Calculated properties

We ran PBE0-D3(BJ)//ωB97X-D3(BJ) on the gas-phase electron-impact dissociative ionization In(OAc)2 + e⁻ → OAc⁺ (rearranged) + In(OAc) + 2e⁻ (remark: not checked against measurements) and found that its thermodynamic energy threshold E_thr at 0 K is 9.86 eV. When the gas-phase dissociative ionization e⁻ + 1,3-C4F6 → CF2CFCFCF⁺ (rearranged) + F + 2 e⁻ (parent molecule: hexafluoro-1,3-butadiene) is calculated with B2GP-PLYP-D3(BJ)//ωB97X-D3(BJ) (remark: this method's mean absolute error is over its lab check's limit), the thermodynamic energy threshold E_thr at 0 K is 12.51 eV. We ran CCSD(T)//ωB97X-D3(BJ) on the gas-phase ion-pair formation e⁻ + AuMe(N2) → AuMe⁻ + N2⁺ + e⁻ (remark: not checked against measurements) and found that its thermodynamic energy threshold E_thr at 0 K is 15.50 eV. We ran r2SCAN-D4//ωB97X-D3(BJ) on the gas-phase ion-pair formation e⁻ + SnEt3 → SnEt2⁻ + C2H5⁺ + e⁻ (remark: not checked against measurements) and found that its thermodynamic energy threshold E_thr at 0 K is 8.76 eV. We ran PBE0-D3(BJ)//ωB97X-D3(BJ) on the gas-phase dissociative ionization e⁻ + Ru(allyl)I(CO) → Ru(allyl)I⁺ + CO + 2 e⁻ (remark: not checked against measurements; a ground state's spin is unsure) and found that its thermodynamic energy threshold E_thr at 0 K is 9.93 eV. We ran r2SCAN-D4//ωB97X-D3(BJ) on dissociative electron capture by HNiPr2 in the gas phase giving CH3CHNHCH(CH3)2 + CH3⁻ (parent molecule: diisopropylamine) (remark: not checked against measurements) and found that its thermodynamic energy threshold E_thr at 0 K is 3.14 eV. We ran CCSD(T)//ωB97X-D3(BJ) on the gas-phase dissociative ionization e⁻ + GeMeI → GeMe + I⁺ + 2 e⁻ (remark: not checked against measurements) and found that its thermodynamic energy threshold E_thr at 0 K is 13.08 eV. When the gas-phase electron-impact dissociative ionization e + RuO2H → RuO2⁺ + H + 2e is calculated with ωB97M-V//ωB97X-D3(BJ) (remark: not checked against measurements), the thermodynamic energy threshold E_thr at 0 K is 12.51 eV. When the gas-phase ion-pair formation e⁻ + Rh(CO)(PMe3) → Rh(CO)⁻ + PMe3⁺ + e⁻ is calculated with B2GP-PLYP-D3(BJ)//ωB97X-D3(BJ) (remark: not checked against measurements), the thermodynamic energy threshold E_thr at 0 K is 8.08 eV. We ran CCSD(T)//ωB97X-D3(BJ) on the gas-phase dissociative ionization e⁻ + MoCp(NH2) → MoCp + NH2⁺ + 2 e⁻ (remark: not checked against measurements) and found that its thermodynamic energy threshold E_thr at 0 K is 15.51 eV. When the gas-phase dissociative electron attachment e⁻ + Ru(MeCp)(NH2) → Ru(MeCp)⁻ + NH2 is calculated with ωB97M-V//ωB97X-D3(BJ) (remark: not checked against measurements; a ground state's spin is unsure), the thermodynamic energy threshold E_thr at 0 K is 3.58 eV. When the gas-phase dissociative electron attachment e⁻ + MoCpCl2 → MoCl2 + Cp⁻ is calculated with B2GP-PLYP-D3(BJ)//ωB97X-D3(BJ) (remark: not checked against measurements), the thermodynamic energy threshold E_thr at 0 K is 2.12 eV. When the gas-phase dissociative ionization e⁻ + SbH2(SiMe3) → SbH(SiMe3)⁺ (rearranged) + H + 2 e⁻ is calculated with CCSD(T)//ωB97X-D3(BJ) (remark: not checked against measurements), the thermodynamic energy threshold E_thr at 0 K is 10.40 eV. We ran B2GP-PLYP-D3(BJ)//ωB97X-D3(BJ) on the gas-phase dissociative ionization e⁻ + [AlI3]2 → AlI3⁺ + AlI3 + 2 e⁻ (remark: not checked against measurements) and found that its thermodynamic energy threshold E_thr at 0 K is 10.51 eV. We ran B2GP-PLYP-D3(BJ)//ωB97X-D3(BJ) on the gas-phase dissociative ionization e⁻ + W(NtBu)2(NMe2) → W(NtBu)2⁺ + NMe2 + 2 e⁻ (remark: not checked against measurements; spin-contaminated) and found that its thermodynamic energy threshold E_thr at 0 K is 10.59 eV. When the polar dissociation of an isolated IrO2F2 molecule to IrOF2⁺ and O⁻ by electron impact is calculated with B2GP-PLYP-D3(BJ)//ωB97X-D3(BJ) (remark: not checked against measurements; spin-contaminated), the thermodynamic energy threshold E_thr at 0 K is 12.02 eV. We ran PBE0-D3(BJ)//ωB97X-D3(BJ) on the gas-phase ion-pair formation e⁻ + SiH3(tBu) → SiH3⁻ + tBu⁺ + e⁻ (remark: not checked against measurements) and found that its thermodynamic energy threshold E_thr at 0 K is 8.55 eV. When the gas-phase dissociative ionization e⁻ + SnEt3Cl → SnEt3⁺ + Cl + 2 e⁻ is calculated with B2GP-PLYP-D3(BJ)//ωB97X-D3(BJ) (remark: not checked against measurements), the thermodynamic energy threshold E_thr at 0 K is 10.35 eV. When the gas-phase dissociative electron attachment e⁻ + [CuI]2 → CuI⁻ + CuI is calculated with ωB97M-V//ωB97X-D3(BJ) (remark: not checked against measurements), the thermodynamic energy threshold E_thr at 0 K is 1.00 eV. We ran CCSD(T)//ωB97X-D3(BJ) on dissociative electron capture by gaseous IrHCl2 to give IrCl2 + H⁻ (remark: not checked against measurements) and found that its thermodynamic energy threshold E_thr at 0 K is 2.02 eV. We ran PBE0-D3(BJ)//ωB97X-D3(BJ) on the gas-phase dissociative electron attachment e⁻ + PHEt → PH + C2H5⁻ (remark: not checked against measurements) and found that its thermodynamic energy threshold E_thr at 0 K is 3.12 eV. When the gas-phase ion-pair formation e⁻ + Ni(CO)2(NMe3) → Ni(CO)2⁻ + NMe3⁺ + e⁻ is calculated with r2SCAN-D4//ωB97X-D3(BJ) (remark: not checked against measurements; the double hybrid and the other functionals disagree), the thermodynamic energy threshold E_thr at 0 K is 7.92 eV. We ran CCSD(T)//ωB97X-D3(BJ) on the gas-phase dissociative electron attachment e⁻ + V(OMe) → V + OCH3⁻ (remark: not checked against measurements; a ground state's spin is unsure) and found that its thermodynamic energy threshold E_thr at 0 K is 2.34 eV. When the gas-phase electron-impact dissociative ionization e + InH3(CO) → InH2(CO)⁺ + H + 2e is calculated with ωB97M-V//ωB97X-D3(BJ) (remark: not checked against measurements), the thermodynamic energy threshold E_thr at 0 K is 9.41 eV.